Computed values

* wurtz-stannite Cu₂MgSiS₄, substitutional lead on the silicon site, 1-in-4 replacement: TM computed gap between filled and empty levels 0.683 eV
* ZnCaSb₂ [C2/m, #12]: r²SCAN+D3(BJ)-ATM computed gap between filled and empty levels 0.000 eV
* orthorhombic CuGeO₃ [Pmma, #51], substitutional lithium on the germanium site, 1-in-6 replacement: rVV10 (remark: not the ground state; doubtful: the moment doesn't fit the electron count, so bands are partly filled on this k-mesh) computed gap between filled and empty levels 0.000 eV
* ε-InSe [P-6m2]: vdW-DF3-opt2 computed gap between filled and empty levels 0.147 eV
* MnKRb₂F₆ [I4/m, #87], substitutional sulfur on the fluorine site (4-fold site), 1-in-18 replacement: WC computed gap between filled and empty levels 0.692 eV
* TiO2-II [Pbcn], Co substituting for Ti, 12.5% Co: HSE12 computed gap between filled and empty levels 1.955 eV, net spin moment of the cell 1 μB, largest spin moment on one atom 1.276 μB
* SnPbMgS₃ [P3m1, #156]: r²SCAN+SOC computed gap between filled and empty levels 0.198 eV
* NiCa₂Te₄O₁₀Cl₂ [P1̄, #2], substitutional antimony on the tellurium site (4-fold site), 1-in-8 replacement: DD-RSH-CAM computed gap between filled and empty levels 2.436 eV, net spin moment of the cell 3 μB, largest spin moment on one atom 1.838 μB
* Bi₆Rh₁₂Te₁₇Se [P1, #1]: HSE06 computed gap between filled and empty levels 0.106 eV
* Ga₃In₃PSb₅ [Pm, #6]: r2SCAN computed gap between filled and empty levels 0.085 eV
* TaTe₃ [P2₁/m, #11], neutral missing tellurium atom (site 5 of 6), calculated in a cell of 32 atoms: vdW-DF-cx computed gap between filled and empty levels 0.000 eV
* ordered Ga₀.₆₂₅Al₀.₃₇₅As₀.₈₇₅Sb₀.₁₂₅ [Pm, #6], neutral missing arsenic atom (site 4 of 7), calculated in a cell of 32 atoms: HSE06 computed gap between filled and empty levels 0.000 eV
* MgCaP [I4/mmm, #139], neutral missing magnesium atom, calculated in a cell of 30 atoms: LDA computed gap between filled and empty levels 0.000 eV
* ordered Hg₀.₂₅Zn₀.₇₅Se₀.₅Te₀.₅ [P3m1, #156]: r²SCAN+rVV10 computed gap between filled and empty levels 0.097 eV
* CrF₅ [C2/c, #15]: HISS computed gap between filled and empty levels 3.362 eV, largest spin moment on one atom 0.880 μB
* Ba4SeTe3 [Pmmm], As substituting for Te (site 2 of 2), 1 in 12: GW (G₀W₀@r²SCAN) computed gap between filled and empty levels 1.081 eV
* stannite-type SnZnCu₂Se₄, substitutional silver on the copper site, 1-in-8 replacement: PBEsol computed gap between filled and empty levels 0.000 eV
* Ga₇As₅Sb₂ [Cm, #8], substitutional silicon on the antimony site (site 1 of 2), 1-in-6 replacement: LDA computed gap between filled and empty levels 0.000 eV
* PbSe₂ [I4/mcm, #140], substitutional magnesium on the lead site, 1-in-8 replacement: SCAN+rVV10 computed gap between filled and empty levels 0.125 eV
* Cu3PSe4 [Pmn21], Ir substituting for Cu (site 1 of 2), 1 in 12: r²SCAN+D3(BJ) computed gap between filled and empty levels 0.000 eV
* YVO4 [I41/amd], Ir substituting for V, 1 in 6: vdW-DF3-opt2 computed gap between filled and empty levels 0.525 eV
* In2NP [Pmm2]: HSE06 computed gap between filled and empty levels 0.000 eV
* Cu2MnZrS4 [Fmm2], Cd substituting for Cu, 1 in 8: DD-r²SCANH computed gap between filled and empty levels 0.829 eV, net spin moment of the cell 1 μB, largest spin moment on one atom 4.241 μB
* W2STe3 [Pmn21], neutral W vacancy (next to 6 Te), 24-atom cell: LDA computed gap between filled and empty levels 0.000 eV
* W2CrSe4Te2 [P3m1], neutral Te-on-W antisite (site 2 of 2), 36-atom cell: optB88-vdW (remark: doubtful: the moment doesn't fit the electron count, so bands are partly filled on this k-mesh) computed gap between filled and empty levels 0.000 eV
* Sn₄MnTe₅ [I4, #79]: HISS (remark: not the ground state) computed gap between filled and empty levels 0.136 eV, largest spin moment on one atom 4.677 μB
* ordered Hf₀.₇₅Zr₀.₂₅S₁.₂₅Te₀.₇₅ [Pm, #6]: HSE06+D3(BJ) computed gap between filled and empty levels 0.019 eV
* ordered In₀.₇₅Ga₀.₂₅P₀.₅Sb₀.₅ [P1, #1], substitutional tin on the antimony site (site 2 of 2), 1-in-8 replacement: HSE06 computed gap between filled and empty levels 0.000 eV
* Sn5Ge4Si3 [Pm]: HSE06 computed gap between filled and empty levels 0.154 eV
* Al₅Ga₂Sb₇ [I4̄m2, #119], neutral missing antimony atom (site 4 of 4), calculated in a cell of 28 atoms: r2SCAN computed gap between filled and empty levels 0.000 eV
* HfZrZn2 [P4/mmm], Na substituting for Zr, 1 in 8: PBEsol computed gap between filled and empty levels 0.000 eV
* Nb₂Li₆PO₆ [P1, #1], near pair: HISS computed gap between filled and empty levels 1.969 eV